First-principles data

adsorbate-free Pt (111) facet, surface Pt atom (bonded to 9 Pt, and to Cl of the adsorbate; level with the adsorbate-free surface's top heavy atom; one of 3 alike) beside reacted HCl (split into Cl (on Pt) and H (on Pt)), surface coverage 0.94 nm⁻²
functional: r2SCAN+rVV10
remark: other products may be lower
shortest Pt-Pt bond distance: 2.68 Å
longest Pt–Pt bond length: 2.99 Å
Pt–Cl(ads) bond length: 2.46 Å